Computed values

At the HSE06 level, PbGe2O6 (No. 162) shows a theoretical minimum vertical gap between the valence and conduction bands of 1.74 eV.
According to r2SCAN+U, BaNiInO4 (No. 62) has a theoretical minimum vertical gap between the valence and conduction bands of 0.97 eV.
At the r²SCAN level, Nd2Tb4O8(O2) (No. 12) shows an energy above the lowest-energy combination of other phases of 48 meV atom⁻¹.
According to r2SCAN+U, CuNiO2 (No. 141) has an E_f of -1.00 eV atom⁻¹.
According to r²SCAN, Li2YFe3Te6 (P-31m) has a volume per atom of 24.8 Å3/atom.
According to r2SCAN+U, a (0001) slab of manganese monoxide (MnO) (No. 187) has a valence band maximum below the vacuum level of 4.27 eV.
At the PBEsol+DMFT at 600 K with a fixed double counting level, La2Pd12Si7 (No. 147) shows a percentage of magnetic-ion-derived states at the poorer edge of the DMFT gap Eg, reported as 0 if Eg is zero or set by a wide band of 0.00 %.
According to r²SCAN, Ba2CuTaTe5 (No. 63) has an E_f of -1.00 eV atom⁻¹.
At the r²SCAN level, Cu2SiO3(O2) (No. 13) shows a volume per atom of 10.7 Å3/atom.
At the r2SCAN+rVV10 level, FeAlSb (No. 156) shows an E_f of -0.08 eV atom⁻¹.
According to r²SCAN, InAlO (P1) has a total magnetic moment per atom of 0.00 μ_B/atom.
According to r2SCAN+DMFT at 600 K, SrVO3 (No. 166) (double counting: following, bands: r2scan, kelvin: 600) has a percentage of magnetic-ion-derived states at the poorer edge of the DMFT gap Eg, reported as 0 if Eg is zero or set by a wide band of 0.00 %.
According to r2SCAN+rVV10, Ca3IrO5 (No. 58) has a maximum local moment m_max of 0.47 μ_B, a spontaneous magnetization of 0.00 T and an energetic preference for ferromagnetism over the lowest-lying alternative ordering of -1 meV per magnetic atom.
According to PBEsol, the (321) surface of Mo3Fe (Pm-3n) has a surface energy γ of 3.26 J/m².
According to r2SCAN+rVV10, La2V5Sb3 (Amm2) has a theoretical energy gap of 0.00 eV.
At the HSE06 level, CsPt2Al (No. 122) shows a theoretical energy gap of 0.46 eV.